Computed values

harmonic transition-state theory on RPBE//rev-vdW-DF2 run on surface step CH3C(CH2)N* + O* → CH3C(CH)N* + OH* on the (110) face of molybdenum finished: log10 of the forward rate constant in s⁻¹ (200 °C, per site at unit coverages) = -0.1, log10 of the forward rate constant in s⁻¹ (300 °C, per site at unit coverages) = 2.2, log10 of the forward rate constant in s⁻¹ (400 °C, per site at unit coverages) = 3.8, log10 of the backward rate constant in s⁻¹ (300 °C, per site at unit coverages) = 8.2
transition-state theory on r²SCAN+rVV10 run on Ge(001)-(2×1):H surface, apart from the reacting sites, reaction C2H2(g) → C2H2* (addition to dangling bonds; one C atom bonds to each site) at the two atoms of one dimer (bare Ge and bare Ge), cell cross-section 2.56 nm² parallel to the surface (remark: this method missed its lab check on barriers) finished: log10 of the rate of crossing the barrier in s⁻¹ (from the gas at 1 Torr, per free site, 400 °C) = 4.8, log10 of the rate of crossing the barrier in s⁻¹ (from the gas at 1 Torr, per free site, 500 °C) = 4.6, log10 of the rate constant of crossing the barrier in s⁻¹ (from the adsorbed state, 300 °C) = 10.5, log10 of the rate constant of crossing the barrier in s⁻¹ (from the adsorbed state, 400 °C) = 10.7, log10 of the rate constant of crossing the barrier in s⁻¹ (from the adsorbed state, 500 °C) = 10.9
HSE06 run on aluminium antimonide, Na on the Al site (remark: may be too deep) finished: zero phonon line (electron capture at charge -1) = 1.04 eV, relaxation energy (electron capture at charge -1) = 0.22 eV, mean phonon energy (electron capture at charge -1) = 24 meV, classical barrier to nonradiative capture (electron capture at charge -1) = 0.77 eV, emission peak if radiative (electron capture at charge -1) = 0.82 eV, emission width at 300 K (electron capture at charge -1) = 0.26 eV
RPBE on rescaled r²SCAN geometries run on Ir [Fm-3m], free-standing 1.16 nm thick (100) film, 6 atomic layers, with 6.7 O atoms/nm² adsorbed in an ordered layer on the top face (remark: not checked against measurements) finished: adsorption energy per O atom (against ½ O2, negative if bound, without zero-point energy) = -1.62 eV
binary-encounter-Bethe (BEB) theory on Hartree-Fock orbitals with an ωB97M-V threshold run on gaseous SnF2Cl2, name: dichlorodifluorotin (remark: not checked against measurements) finished: total electron-impact ionization cross section at 15 eV = 0.391 Å², total electron-impact ionization cross section at 20 eV = 2.35 Å², total electron-impact ionization cross section at 30 eV = 5.74 Å², total electron-impact ionization cross section at 50 eV = 8.89 Å², total electron-impact ionization cross section at 70 eV = 9.84 Å², total electron-impact ionization cross section at 100 eV = 9.90 Å²
PBEsol run on self-adatom on the (111) surface of face-centered cubic rhodium, larger 150-site slab cell, bulk-terminated surface (remark: the same calculation in r2SCAN missed its lab check) finished: migration barrier = 0.21 eV
HSE06 on r²SCAN geometries run on 4H-SiC (P63mc) with a substitutional Te concentration of 1.3×10²¹/cm³ (2.78% of C lattice sites), periodic array of neutral dopants, site beside 4 Si (hexagonal), at the undoped r2SCAN lattice, site symmetry m, no spin-orbit coupling (remark: not checked against measurements; another form is close in energy, and other methods may prefer it; the conduction band edge is ill-defined) finished: shift on doping of the lowest level into which the conduction band edge splits = -0.991 eV, spectral weight of the lowest level into which the conduction band edge splits = 27 %, shift on doping of the second-lowest level into which the conduction band edge splits = -0.091 eV, spectral weight of the second-lowest level into which the conduction band edge splits = 50 %, shift on doping of the third-lowest level into which the conduction band edge splits = 0.375 eV, spectral weight of the third-lowest level into which the conduction band edge splits = 13 %
r²SCAN+rVV10//rev-vdW-DF2 run on splitting of an adsorbed CF species into atomic C and atomic F, both adsorbed on W(110) (remark: not checked against measurements) finished: reaction energy (each species adsorbed separately) = -1.50 eV
HSE06 ΔSCF on r²SCAN+rVV10 geometries run on dried amorphous SiO2, with strained, exposed Si and 1.4 free OH per nm², C atom (bonded to 3 H and C; 0.9 Å above the adsorbate-free surface's top heavy atom) of intact adsorbed iPrOH, coverage 0.69 per nm² (remark: its lab check passed, but had no case like this; one small patch, and a learned potential made the glass; the surface is metastable, as it has a lower form; at best metastable, as a reacted form is lower) finished: core-level C 1s binding energy (from the vacuum level of the adsorbate-free surface, calibrated to one measured line) = 291.26 eV
r²SCAN + Boltzmann transport with a constant mean free path run on Cu2Sc [I4/mmm], DFT-r2SCAN optimised crystal structure (remark: this method missed its lab check) finished: apparent carrier density from the size of the mean Hall coefficient at 295 K = 21.0 ×10²² cm⁻³, Hall mobility at 295 K per nm of mean free path = 0.213 cm²/(V s)
r²SCAN+rVV10 run on fluorinated monoclinic HfO2(-111), with 18.3 F per nm², ligand transfer F* + BCl3 → Cl* + BFCl2, which hands Cl to a top Hf atom (originally bonded to 5 F and 3 O; already with 1 Cl in place of as many F), 1.31 nm² cell (remark: not checked against measurements; the starting surface has a lower form; the surface is metastable, as it has a lower form) finished: adsorption energy before reaction (negative if bound) = -0.43 eV
r²SCAN (VASP) run on boron monoarsenide [F-43m], silicon on an arsenic site at a coherent twin boundary (CTB) on (111), rotation-type twin, net charge -1, vs. the equivalent bulk site on whichever side of the polar fault is lower in energy (remark: not checked against measurements; uncertain by about 0.005 eV from the potential step across the fault) finished: site energy (1.1 Å from the fault's middle towards the cation face, in hexagonal stacking) = 0.013 eV, site energy (1.7 Å from the fault's middle towards the anion face, in cubic stacking) = 0.024 eV, site energy (3.8 Å from the fault's middle towards the cation face, in cubic stacking) = -0.006 eV, site energy (4.5 Å from the fault's middle towards the anion face, in cubic stacking) = 0.030 eV, site energy (6.6 Å from the fault's middle towards the cation face, in cubic stacking) = -0.001 eV
ωB97X-D3(BJ) run on B(CH3)3 + HCOOH → B(CH3)2(OCHO) + CH4 (gas-phase protonolysis) finished: activation entropy at 298 K and 1 bar (from separated reactants, singlet path) = -194.3 J/(mol K), zero-point contribution to the activation enthalpy (from separated reactants, singlet path) = 2.7 kJ/mol
RPBE//rev-vdW-DF2 run on scission of surface-bound CH3NH into surface-bound CH3 and NH on Ru(10-15) (remark: not checked against measurements) finished: reaction energy (each species adsorbed separately) = -0.28 eV
optB88-vdW//rev-vdW-DF2 run on the reaction CHCHCHC* → CHCHCC* + H* on Al-terminated Al3Ti(110) (remark: the same calculation in rev-vdW-DF2 missed its lab check) finished: activation barrier from the adsorbed reactant = 1.02 eV
rev-vdW-DF2 run on CH3CH(CH)OH on Co(0001) finished: net Bader charge on the adsorbate = -0.46 e, work function change on adsorption (one adsorbate per 0.85 nm²) = -0.99 eV, highest harmonic wavenumber of the adsorbate = 3563 cm-1
transition-state theory on optB88-vdW//r²SCAN+rVV10 run on bare Cu(111) surface, reaction [C4H9S]* + Hf(OiPr)4 → OiPr* + [C4H9S]Hf(OiPr)3 (Hf(OiPr)4 = tetraisopropoxohafnium) at a full inhibitor layer of butanethiol (bound by BuSH → C4H9S* + ½ H2; 6.1 per nm²), less one molecule per cell,, 1.48 nm² periodic slab, gas held at 10 Pa (remark: not checked against measurements; a higher saddle may lie on the way; a surface atom is drawn up, over an unknown barrier; an inhibitor lifts off the surface, over an unknown barrier; from a constrained structure, not a true saddle; the true top may be higher; with estimated vibrations) finished: log10 of the rate constant of the reaction from the adsorbed state in s⁻¹ (250 °C) = -12.5
r2SCAN run on low-density non-crystalline InGaZnO4 (mass density 5.53 g/cm³), O atom (bonded to 1 In and 2 Ga; 3.82 Å from the defect) at interstitial H (charge -1; as H on metal; nearest metals In at 1.9 Å, In at 2.0 Å, In at 3.6 Å, In at 3.7 Å and In at 3.7 Å) (remark: such values missed their lab check; a learned potential made the glass; usually not the lowest form at this charge) finished: quadrupole coupling C_Q of ¹⁷O = 5.47 MHz, field-gradient asymmetry η = 0.77
B2GP-PLYP-D3(BJ)//ωB97X-D3(BJ) run on F atom loss from gaseous SO2F to form SO2 (remark: not checked against measurements) finished: bond dissociation energy at 0 K = 1.72 eV
PBEsol run on diffusion of the Sc self-interstitial along the coincidence interface of Al3Sc(111) with N-terminated WC-type TaN(0001), lattices matched 1:4 by surface cells, in-plane rotation 0°, TaN lattice strained to fit by -1.6% and -1.6% (remark: the same calculation in r2SCAN missed its lab check; an idealized interface; the defect's lowest form includes an antisite, and might come apart; the defect probably lies lower away from the interface) finished: segregation energy from the same defect in bulk Al3Sc (negative if bound) = -1.94 eV
HSE06 on r²SCAN geometries run on non-crystalline In–Ga–Zn oxide with [In]:[Ga]:[Zn] = 1:1:2, Ga atom (bonded to 4 O; to 5 O without the defect; 3.97 Å from the defect) at interstitial H (charge -1; as H on metal; nearest metals Ga at 1.7 Å, In at 1.9 Å, Zn at 2.7 Å, In at 3.1 Å and Zn at 3.2 Å) (remark: such values missed their lab check; a learned potential made the glass; usually not the lowest form at this charge) finished: quadrupole coupling C_Q of ⁷¹Ga = -14.7 MHz
PBEsol on HSE06 geometries run on HfZrO4 [Pc], vacancy of Hf next to a vacancy of O, polar orthorhombic phase, Hf and Zr in alternate (001) planes, charge -1, spin 1/2, on the O site with 2 Hf and 1 Zr at a mean 2.11 Å, about C1 symmetry, nucleus: O with 1 Hf at 2.09 Å and 2 Zr at 2.10 to 2.12 Å, 2.72 Å from the atom with the most spin (remark: this charge is never the stable one) finished: isotropic ¹⁷O hyperfine coupling a = -4.18 MHz, axial ¹⁷O hyperfine coupling b (A∥ = a + 2b) = -4.42 MHz, quadrupole coupling eQVzz/h of ¹⁷O = 1.19 MHz, net spin on the atom (in its Voronoi cell) = 0.027 electrons
unimolecular rate theory on ωB97M-V//PBE0-D3(BJ) run on gaseous PhMe, 10 Pa in 100 Pa N2 (remark: this method missed its lab check on main-group rates; faster routes may be missing) finished: log10 of an upper bound on the total one-step unimolecular decomposition rate in s⁻¹ (100 °C) = -36.7, log10 of an upper bound on the total one-step unimolecular decomposition rate in s⁻¹ (200 °C) = -25.5, log10 of an upper bound on the total one-step unimolecular decomposition rate in s⁻¹ (300 °C) = -18.2, log10 of an upper bound on the total one-step unimolecular decomposition rate in s⁻¹ (400 °C) = -13.0, temperature at which an upper bound on the total one-step unimolecular decomposition rate reaches 0.01 s⁻¹ = 790 °C
scalar-relativistic r²SCAN run on an isolated pair of neutral V and Ni atoms, lowest electronic state found, classical scattering by the repulsive part of the potential, by centre-of-mass energy (remark: not checked against measurements) finished: momentum-transfer cross section (at 100 eV) = 2.99 Å², momentum-transfer cross section (at 300 eV) = 1.86 Å², momentum-transfer cross section (at 1000 eV) = 1.01 Å², momentum-transfer cross section (at 3000 eV) = 0.531 Å²
transition-state theory on rev-vdW-DF2//r²SCAN+rVV10 run on otherwise adsorbate-free Si(001)-(2×1), reaction BH2* → BH* + H* (decomposition of an adsorbed fragment; the group's H moves to a surface Si atom that is three or more bonds from its site, and its B atom bonds to a surface Si atom that is two bonds from its site) at neighbouring atoms of two dimers in one row (Si-BH2 and Si-H), cell cross-section 2.36 nm² parallel to the surface (remark: r2SCAN+rVV10 missed its lab check on barriers; a state with two lone dangling bonds may have a lower, spin-polarized form; the reference surface isn't in its lowest form; the surface rearranged as it relaxed) finished: log10 of the rate constant of crossing the barrier in s⁻¹ (400 °C) = 3.5, log10 of the rate constant of crossing the barrier in s⁻¹ (600 °C) = 5.7, log10 of the rate constant of crossing the barrier in s⁻¹ (800 °C) = 7.1, log10 of the rate constant of crossing the barrier in s⁻¹ (1000 °C) = 8.1
rev-vdW-DF2 run on SiH3SiH2SiH2 surface species on a NiSi2(111) slab with silicon termination (remark: some starts fell apart, so it may be short-lived) finished: net Bader charge on the adsorbate = 0.06 e, work function change on adsorption (one adsorbate per 1.15 nm²) = -0.04 eV, highest harmonic wavenumber of the adsorbate = 2147 cm-1
PW6B95-D3(BJ)//ωB97X-D3(BJ) run on addition MoO2Cl2(g) + NH3(g) → MoO(NH2)(OH)Cl2(g) (remark: not checked against measurements) finished: activation enthalpy at 298 K (from separated reactants, singlet path) = 96.7 kJ/mol
scalar-relativistic r²SCAN run on isolated neutral Au–Tl atom pair, lowest electronic state found, head-on collision, vs. center-of-mass energy (remark: not checked against measurements; lacks spin-orbit coupling, which matters here) finished: distance of closest approach (at 1 eV) = 2.033 Å, distance of closest approach (at 3 eV) = 1.955 Å, distance of closest approach (at 10 eV) = 1.797 Å, distance of closest approach (at 30 eV) = 1.590 Å, distance of closest approach (at 100 eV) = 1.316 Å
optB86b-vdW run on AbbA BccB stacking configuration of a parallel InSe bilayer, at 4 GPa vertical pressure, sites listed from the bottom up, capitals for anions (remark: not checked against measurements) finished: electrostatic potential step (vacuum above minus below) = -15.8 mV, interlayer shear mode of rigid layers = 23.7 cm-1, interlayer breathing mode of rigid layers = 41.3 cm-1, mean electrostatic potential at the upper layer's atoms minus the lower's = -15.7 mV
ωB97X-D3(BJ) run on gaseous W(OMe)4, name: tetramethoxotungsten finished: zero-point energy = 4.608 eV
optB88-vdW//rev-vdW-DF2 run on CH2C(CH)CH2* dissociation into CH2CCH2* and CH* on the Al/Rh-terminated RhAl(110) surface (remark: the same calculation in rev-vdW-DF2 missed its lab check; the saddle has no imaginary mode on a rigid slab) finished: activation barrier from the adsorbed reactant = 0.87 eV
PBE0-D3(BJ)//ωB97X-D3(BJ) run on gas-phase dissociative ionization e⁻ + Cu(acac)(NCMe) → Cu(acac)⁺ + MeCN + 2 e⁻, NCMe: acetonitrile, acac: acetylacetonato (remark: not checked against measurements; the double hybrid and the other functionals disagree) finished: thermochemical threshold energy at 0 K = 8.71 eV